Calculated properties

amorphous InGaZnO₄ with a low mass density of 5.53 g cm⁻³, In atom (neighbours O at 2.06, 2.11, 2.19 and 2.28 Å; H at 1.80 Å; nearest metal Ga at 3.23 Å; 1.8 Å from the defect) at an O vacancy holding one H (charge 0; as H on metal; the missing O was bonded to 4 In; nearest metals In at 2.2 Å, In at 2.3 Å, In at 2.6 Å, In at 2.7 Å and Ga at 3.6 Å) | DFT (r2SCAN) (remark: not checked against measurements; a learned potential made the glass; this method's Ga and In couplings were 30 to 70% too small in two measured radicals; the isotropic part lacks core polarization; this form is never the stable one in HSE06) | ¹¹⁵In hyperfine tensor average (Axx + Ayy + Azz)/3 317 MHz | smallest-magnitude principal value of the ¹¹⁵In hyperfine tensor 304 MHz | principal hyperfine parameter Aii of ¹¹⁵In (second largest in magnitude) 305 MHz | largest-magnitude principal value of the ¹¹⁵In hyperfine tensor 340 MHz
near-interface Ga dangling bond (three N neighbours) with an extra F, SiO₂ on GaN(11̄00), z = 0.7 Å into GaN, with z = 0 at interface 2 | HISS (remark: one site in one model; shallow levels aren't counted; a lower structure may be missing) | stable charge state q for EF anywhere in the GaN band gap 0.00 e